Calculated properties

Compound	Symmetry	Case	Theory	Remark	Result
Y6CSe3S2	C2/m	(010) surface, 17.4 Å film	r2SCAN meta-GGA	-	surface energy per unit area 1.0 J/m^2
CeSb	Fm-3m	(001) surface, 6.3 Å film	optPBE-vdW	doubtful: it includes the strain energy of another functional's geometry	surface energy per unit area 0.6 J/m^2
Al₄CdSb₄S	R3m	-	DFT (PBEsol)	doubtful: it relaxed to a cell whose proportions differ from the given one's by over 8%	V/N 28 Å^3/atom
Ti4GaAlN2	P-6m2	neutral Al-on-Ti antisite (site 2 of 2), 32-atom cell, from the pure elements	DFT-LDA	doubtful: it includes the strain energy of another functional's geometry	formation energy 2.2 eV
PtSeTe(010)	P2₁/m	slab thickness = 3.9 Å	DFT (PBEsol)	-	workfunction 4.3 eV
NiPd3Cu2Sn2	Pmmm	-	r2SCAN meta-GGA	-	volumetric mass density 10.41 g/cc; average nearest-neighbor distance ⟨d_NN⟩ 2.697 angstrom; unit-cell parameter a 3.945 angstrom; b-axis length 7.744 angstrom; c-axis lattice parameter 7.754 angstrom; Pd–neighbour distance averaged over the 12 closest atoms 2.766 angstrom
BaIn2Te4	I422	(100) surface, 8.5 Å film	DFT (PBEsol)	-	ionization energy 5.5 eV
Pd₄SrSi₂(001)	P4₂/mnm	slab thickness = 3.8 Å	DFT (PBEsol)	-	workfunction 3.8 eV
Al₂In₂BAs₅	R3m	neutral In vacancy (site 2 of 2), 40-atom cell, chemical potentials of the pure elements	r²SCAN+D3(BJ)-ATM	doubtful	formation energy 2.6 eV
Ga₆Hf₁₀N(101̄1)	P3̄1m	slab thickness = 8.7 Å	HSE06 hybrid DFT	doubtful: it includes the strain energy of another functional's geometry	surface energy per unit area 2.1 J/m^2
ordered Rb₂S₀.₅Se₀.₅(101)	P4/mmm	slab thickness = 18.0 Å	HISS	-	E_vac − E_CBM 0.8 eV
Cs2NaScH6	Fm-3m	(110) surface, 12.5 Å film	DFT (PBEsol)	-	ionization energy 4.9 eV
InPd₄La₂Ge₃	P4̄m2	-	r2SCAN meta-GGA	-	unit-cell parameter a 4.375 angstrom; c-axis lattice parameter 10.55 angstrom
Zn₄Ag	C2/m	neutral Ag vacancy, 30-atom supercell	SG4	-	density of electronic states g(E) within roughly 0.4 eV on either side of the Fermi level 0.284 states/eV per atom
Sr3CaZr4O12	Pm	-	r2SCAN meta-GGA	-	median energy of optical transitions 8.894 eV; excess enthalpy over a mechanical mixture of Pnma SrZrO₃ and Pnma CaZrO₃ 6.954 meV atom⁻¹
YLaO₃	Imma	Lu replacing La, site fraction 1/6	DFT (PBEsol)	-	calculated largest energy gap near the Fermi level 3.439 eV; calculated ε(lowest unoccupied) − ε(highest occupied) 3.439 eV